TiTaRuCu (F-43m) / GGA-PBE / DOS within ~0.2 eV of E_F 0.800 states/eV per atom / average band velocity magnitude at E_F 2.624 10⁵ m/s
cubic HfCu (Pm-3m) / GGA-PBE / DOS within ~0.2 eV of E_F 1.508 states/eV per atom / average band velocity magnitude at E_F 2.499 10⁵ m/s / VRH shear modulus G 25.09 GPa / isotropic Young's modulus in the Voigt–Reuss–Hill (VRH) scheme 70.70 GPa / elastic tensor component C11 144.2 GPa / elastic tensor component C12 121.7 GPa
orthorhombic TiMoSi2 (Pmm2), (001) biaxial strain, ε = -0.75% / DFT-LDA / DOS within ~0.2 eV of E_F 0.463 states/eV per atom / average band velocity magnitude at E_F 5.167 10⁵ m/s / elastic strain energy 1.684 meV per atom / mean in-plane stress σ_∥ (positive = tensile) -2.318 GPa
rhombohedral Si2C3 (R3m), pressure: 1.5 GPa / GFN1-xTB (tight binding) / DOS within ~0.2 eV of E_F 0.173 states/eV per atom
trigonal MnFeCo4Ni2 (P3m1), (0001) biaxial strain, ε = -1% / r²SCAN / DOS within ~0.2 eV of E_F 0.724 states/eV per atom / spin polarization around the Fermi energy -53.47 % / largest local spin magnetic moment μ_spin 2.807 Bohr magnetons
monoclinic PtReSe2Te2 (Pm) / TPSS / DOS within ~0.2 eV of E_F 0.505 states/eV per atom
tetragonal FeSb2 (I4/mcm), +1% uniaxial deformation along [001] / GGA-PBE / DOS within ~0.2 eV of E_F 0.821 states/eV per atom / largest local spin magnetic moment μ_spin 1.749 Bohr magnetons
trigonal MoRu2Ir2Al4 (P3m1), +1.5% uniaxial deformation along [0001] / SCAN / DOS within ~0.2 eV of E_F 0.671 states/eV per atom / elastic strain energy 1.489 meV per atom / σ_uniaxial (tensile > 0) 1.966 GPa
orthorhombic Zr2VIr3Si3 (Amm2) / GGA-PBE / DOS within ~0.2 eV of E_F 0.548 states/eV per atom / spin polarization around the Fermi energy 9.47 % / largest local spin magnetic moment μ_spin 1.341 Bohr magnetons
Ni3Ag3Sn2 (P-4m2), -3% biaxial strain in the (110) plane / PBEsol+SOC / DOS within ~0.2 eV of E_F 0.549 states/eV per atom
hcp Sc (P63/mmc), (10-10) biaxial strain, ε = +1.5% / r²SCAN / DOS within ~0.2 eV of E_F 2.003 states/eV per atom / average band velocity magnitude at E_F 2.281 10⁵ m/s / elastic strain energy 3.626 meV per atom / mean in-plane stress σ_∥ (positive = tensile) 1.456 GPa
tetragonal HfGeN2 (P4/mmm) / GGA-PBE / DOS within ~0.2 eV of E_F 0.356 states/eV per atom / average band velocity magnitude at E_F 7.226 10⁵ m/s